crystal	symmetry	case	theory	remark	result
Si (elemental silicon)	-	substitutional oxygen dopant, 1×10²⁰ defects per cm³, -1 charge state, spin 1/2, O relaxed to an interstitial-like position next to its vacated site, excluding scattering by free carriers	HSE06 (partly with r2SCAN force constants) + T-matrix and Boltzmann transport	the same calculation in r2SCAN missed its lab check on dopants that give free carriers; leaves out scattering by the defect's spin or reorientation; from a small supercell, whose images affect the defect strongly	average rate of phonon scattering by defects at 1 THz from bond-stiffness changes alone 0.40 ns⁻¹; average rate of phonon scattering by defects at 1.5 THz from bond-stiffness changes alone 2.6 ns⁻¹; average rate of phonon scattering by defects at 2 THz from bond-stiffness changes alone 15 ns⁻¹; average rate of phonon scattering by defects at 3 THz from bond-stiffness changes alone 230 ns⁻¹; average rate of phonon scattering by defects at 4 THz from bond-stiffness changes alone 160 ns⁻¹; average rate of phonon scattering by defects at 6 THz from bond-stiffness changes alone 170 ns⁻¹
P42/nmc tetragonal HfO2, Ca on 6.25% of cation sites, compensating O vacancies on 3.12% of O sites	-	σ = 0, single SQS configuration, Hf30Ca2O62	r2SCAN meta-GGA	the same calculation in r2SCAN+rVV10 missed its lab check; the tetragonal cell is distorted, and is tetragonal only on average	ε_r^S (static, mean) 29.8; lowest eigenvalue of the clamped static dielectric tensor 27.1; intermediate principal clamped static permittivity ε^S 27.7; highest principal static relative permittivity at constant strain 34.6
the gas-phase reaction Hf(CH3O)3Cp + B(OH)(OSiH3)2 → Hf(OB(OSiH3)2)(CH3O)3 + CpH	-	second reactant: a molecular model of boron's hydroxyl; surface modeled: silica	ωB97X-D3(BJ)	another of the model's groups binds in the highest saddle, which may lie too low	entropy of the singlet transition state relative to the separated reactants at 298 K and 1 bar -209.5 J/(mol K); ΔE_ZPE (singlet TS minus separated reactants) -12.5 kJ/mol
a-InGaZnO4 model prepared by cooling at 3 K/ps	-	O atom (of a hydroxyl; neighbours Zn at 1.95 Å (which has 4 O), In at 2.17 Å (4 O); H at 0.984 Å; 0.98 Å from the defect) at interstitial H (charge -1; as a hydroxyl; nearest metals Ga at 2.5 Å, Zn at 2.5 Å, In at 2.6 Å, In at 2.6 Å and Zn at 3.3 Å)	LAK on r2SCAN geometries	such values missed their lab check; a learned potential made the glass; it may ionize in a larger cell; metals trap two of the electrons, and in HSE06 such forms are almost never as stable as charge +1	oxygen-17 quadrupolar coupling C_Q -4.59 MHz; quadrupole asymmetry parameter η 0.64
clean (100) facet of the cubic polymorph of TaN (distorted structure)	-	surface Ta atom (bonded to 5 N, and to S of the adsorbate; 0.6 Å below the adsorbate-free surface's top heavy atom) beside intact adsorbed EtSH, adsorbate coverage of 0.65 per nm²	PBEsol ΔSCF on r2SCAN+rVV10 geometries	its lab check passed, but had no case like this; the thin slab distorts; the surface is metastable, as it has a lower form; the slab is probably too thin, so it may be 0.4 eV off; its calibration, in a metal, may not carry over	tantalum 4f7/2 electron binding energy below the Fermi level after calibration against a single experimental peak 23.72 eV
antipolar orthorhombic (Pbca) HfO2 with Zr on 50% of the cation sites, with the dopants filling adjacent cation planes in turn, normal to the polar phase's c axis	-	variable-cell relaxation to zero stress, Hf16Zr16O64 supercell	r2SCAN meta-GGA	not checked against measurements	ΔE vs. Pca2_1 -13.0 meV per formula unit
HfO2	Pca21	H on O's site, on the 4a site with 4 Hf + 3 O neighbours at a mean 2.33 Å	DD-RSH-CAM	-	closest hydrogen–hafnium distance, charge state +1 2.11 angstrom; H displacement from the ideal lattice site, charge state +1 0.16 angstrom; closest hydrogen–hafnium distance, charge state -1 1.95 angstrom; H displacement from the ideal lattice site, charge state -1 1.45 angstrom
Al (aluminium)	Fm-3m, cubic	S_Al at the 1/2⟨110⟩ edge dislocation, b = 1/2⟨110⟩, line direction ⟨112⟩, slip plane (111), defect spacing of 9.8 Å along the line	RPBE on PBEsol geometries	the same calculation in r2SCAN missed its lab check	dislocation binding energy E_b (E_b > 0 means attraction) 0.73 eV
dissociative ionization of gaseous HfCl(NH2)2 by electron impact to give HfCl(NH2) + NH2⁺ + 2 e⁻	-	-	ωB97M-V//ωB97X-D3(BJ)	not checked against measurements; the spin-orbit correction may lower a closed shell slightly too much	thermochemical threshold at 0 K 15.47 eV
oxygen vacancy with incorporated hydrogen near the interface of amorphous SiO2 on amorphous InGaZnO4, model 2	-	1.8 Å into the a-SiO2 from interface 2	HSE06 hybrid DFT	one site in one model; shallow levels aren't counted; the passivant doesn't stay bonded at the defect; includes a wider rearrangement of the stack; its depth differs with its charge	lowest-formation-energy charge state with the Fermi level at the valence band edge of amorphous InGaZnO4 3 e; stable charge state at the CBM of amorphous InGaZnO4 1 e
gas-phase dissociative ionization e⁻ + AuMe(C2H4) → Au(C2H4) + CH3⁺ + 2 e⁻	-	-	B2GP-PLYP-D3(BJ)//ωB97X-D3(BJ)	not checked against measurements	thermochemical threshold at 0 K 13.07 eV
decomposition of surface-bound MoO2Br2 to surface-bound MoOBr2 and O on Mo(110) already carrying 8.0 O adatoms per nm²	-	supercell area of 1.12 nm²	r2SCAN+rVV10//rev-vdW-DF2	this method puts whole depositions too far uphill; the layer rearranges into a higher form than its reference, and a lower one may exist; it may split as it lands	ΔE_r (each adsorbed species calculated separately) 0.08 eV